First-principles data

La2TlIn in P4/mmm, (113) surface; r²SCAN; γ_surf 0.9 J/m²
GaNiFe6N2 in Fm-3m, no. 225, (210) surface plane; r²SCAN; γ_surf 1.6 J/m²
TiBi2O5 in Cmc21, no. 36, (100) surface plane; GGA-PBEsol; γ_surf 0.7 J/m²
tarapacaite (CrK2O4), (013) surface plane, spin-unpolarized; r²SCAN+rVV10; γ_surf 0.4 J/m²
Ta4MoFe in P4/mmm, (001) surface; r²SCAN; γ_surf 2.9 J/m²
RuLa3Ge3 in C2/m, no. 12, (20-1) surface plane; r²SCAN; γ_surf 0.6 J/m²
RhTe7Se32 in P1, no. 1, (010) surface plane; r²SCAN+rVV10 (remark: perhaps lowered by a distortion); γ_surf 0.2 J/m²
InNbTe2O8 in Pca21, no. 29, (120) surface plane; r²SCAN+rVV10; γ_surf 1.1 J/m²
PdAg18N6Se5O18 in P1, no. 1, (100) surface plane; r²SCAN (remark: may be polar); γ_surf 0.5 J/m²
Ga8Ba8O19 in C2/m, no. 12, (13-1) surface plane; r²SCAN; γ_surf 0.7 J/m²
Y3Cu3Sb4 in I-43d, (310) surface; r²SCAN+rVV10 (remark: may be polar); γ_surf 1.3 J/m²
PdOsSb6 in C2/m, no. 12, (10-1) surface plane; r²SCAN+rVV10; γ_surf 1.1 J/m²
Mn5V3Ti4 in Amm2, no. 38, (211) surface plane; r²SCAN; γ_surf 2.4 J/m²
Nb5Ge3B in P63/mcm, no. 193, (10-10) surface plane; r²SCAN; γ_surf 2.0 J/m²
RhTe2 in Pa-3, (100) surface; GGA-PBEsol; γ_surf 0.6 J/m²
PbTl5 in Cmmm, no. 65, (131) surface plane; r²SCAN; γ_surf 0.3 J/m²
Ga4Ti2Tb in I4/mmm, no. 139, (110) surface plane; r²SCAN; γ_surf 1.5 J/m²
Cd2GeO4 in R-3, (3-1-21) surface; r²SCAN (remark: perhaps lowered by a distortion); γ_surf 0.9 J/m²
Fe3Li2SbO8 in P63mc, no. 186, (21-30) surface plane; r²SCAN+U; γ_surf 1.1 J/m²
AlMn8NbHf2 in P3m1, no. 156, (10-11) surface plane; r²SCAN; γ_surf 2.1 J/m²
Sr2Ru3O10 in C2/m, (110) surface; r²SCAN+rVV10; γ_surf 0.8 J/m²
Ni4Fe3 in I4/mmm, no. 139, (107) surface plane; r²SCAN; γ_surf 2.3 J/m²
RuO3 in P6322, no. 182, (10-11) surface plane; r²SCAN; γ_surf 0.7 J/m²
cubic ScB12, (110) surface plane; GGA-PBEsol; γ_surf 2.7 J/m²